Sc$_2$Ti$_2$C (space group P$\bar{3}$m1, trigonal)
functional: r2SCAN meta-GGA
energy of formation: -0.38 eV/atom

MnCu$_4$Sn (space group F$\bar{4}$3m, cubic)
functional: r2SCAN meta-GGA
density: 8.56 g/cm³
cohesive energy: 3.72 eV/atom
states at Fermi level: 0.15 per eV per atom